Compound	Symmetry	Case	Method	Remark	Result	experiment
CsAu2In3	P-3m1, trigonal	spin-orbit: if heavy	the bands' velocities (r2SCAN, with PBEsol's spin-orbit correction)	-	ħω_p (r2SCAN, incl. any SOC correction) 3.48 eV	-
MgAl4Te7(100) surface	P1, triclinic	-	DFT-r2SCAN	may be polar	surface energy σ 0.38 J m-2	-
NiGeO3	Pnma, orthorhombic	-	r2SCAN+U	-	density 5.58 g cm⁻³; decomposition energy ΔEd (compound minus competing phases) 37 meV atom⁻¹	-
Zr2Ru6B(211) surface	Fm-3m, cubic	-	DFT-PBEsol	-	surface energy σ 2.90 J m-2	-
YC	C2/m	-	vdW-DF3-opt2	-	ΔHf -0.34 eV/atom	-
NaBiS2	R-3m, rhombohedral	-	DFT-r2SCAN	-	V/N 23.9 Å3/atom	-
ZrW2N4	P-31m, trigonal	-	DFT-r2SCAN	-	ΔHf -1.02 eV/atom	-
Bi2O2(TeO3)	C2/c, monoclinic	-	r2SCAN+rVV10	-	net magnetization 0.00 μB/atom	-
ZnTe2(211) surface	Pa-3, cubic	-	r2SCAN+rVV10	may be polar	surface energy σ 0.40 J m-2	-
Mg4Ag3	I4/mmm, tetragonal	-	DFT-r2SCAN	-	second-largest principal plasma energy ħω_p as a fraction of the largest 1; solar absorption efficiency of a flat surface 20 %; visible light transmittance of a film 200 nm thick 0.00 %; plasmonic figure of merit −ε′/ε″ at 555 nm 1.73; 555 nm reflectivity 81 %; variation of reflectance R with polarisation at 555 nm 1 points	-
AlSnF5	C2/m	-	HSE06, on the structure from r2SCAN	-	high-frequency dielectric constant (HSE06) 2.45	-
YAlTeO6	P312, trigonal	temperature: 300	DFT-r2SCAN	-	c-axis lattice thermal conductivity at 300 K from the Boltzmann transport equation with r2SCAN 10.82 W/m·K	-
RbErMgCl6	P312, trigonal	-	DFT-HSE06	4f levels left out	calculated min. direct gap 6.89 eV; calculated Eg^SOC 6.79 eV	-
SrHgO2	R-3m	-	DFT-r2SCAN	-	ε_elec from r2SCAN 3.55	-
KLiBaMgP2	Pmma	-	DFT-r2SCAN	-	calculated min. direct gap 1.29 eV	-
Pt2Hf3O10	C2/m	(201) surface	DFT-r2SCAN	-	surface energy σ 1.33 J m-2	-
Cs7Cu7O12(O2)2	Cmcm	(110) surface	r2SCAN+U	-	surface energy σ 0.17 J m-2	-
TlTbSe2	R-3m, rhombohedral	-	r2SCAN+rVV10	-	density 7.56 g cm⁻³; decomposition energy ΔEd (compound minus competing phases) -50 meV atom⁻¹	TlTbSe2 (monoclinic): density = 7.22 g/cm³ (X-ray)
Al3SbTe3	Cm, monoclinic	temperature: 300	Boltzmann equation in PET-MAD, on a structure that the potential relaxed and DFT didn't	-	average lattice thermal conductivity at 300 K from the Boltzmann transport equation with a machine-learned potential 6.48 W/m·K; highest principal lattice thermal conductivity at 300 K from the Peierls–Boltzmann equation with a machine-learned force field 9.37 W/m·K; min. principal κL (300 K, BTE, MLIP) 4.50 W/m·K; ratio of maximum to minimum directional lattice thermal conductivity at 300 K from the Boltzmann transport equation with a machine learning interatomic potential 2.08; directionally averaged lattice thermal conductivity κL of the isotopically pure crystal at 300 K from the phonon BTE with an ML potential 6.80 W/m·K; phonon ⟨Γ/ω⟩ at 300 K (MLIP, BTE) 0.60 %	-
K2Ge2Se3	C2/m, monoclinic	-	r2SCAN+rVV10	-	density 3.81 g cm⁻³; decomposition energy ΔEd (compound minus competing phases) 133 meV atom⁻¹; cohesion energy 3.32 eV/atom	-
Zn2AsP	Pca21, orthorhombic	temperature: 600, bands: hse06, carriers: electrons, doping: 19	strained cells' levels (r2SCAN, without spin-orbit coupling)	-	CBM deformation potential E_def 2.1 eV	-
Mg2Ga2WO4(OH)2Se2	P3m1, trigonal	-	r2SCAN+rVV10	-	bulk elastic modulus 60 GPa	-
cinnabar HgTe	P3121	(10-10) surface	r2SCAN+rVV10	-	ionisation energy 5.09 eV	HgTe (F-43m): ionisation energy = 5.5 eV (photoelectric threshold)
MgBe4Te4S	P3m1, trigonal	carriers: holes	a model fitted to full electron-phonon transport (PBEsol, on bands fitted to HSE06's, with spin-orbit coupling)	-	highest direction-averaged hole power factor (PF), modeled by a fit to full matrix elements 9.6 μW/(cm K²)	-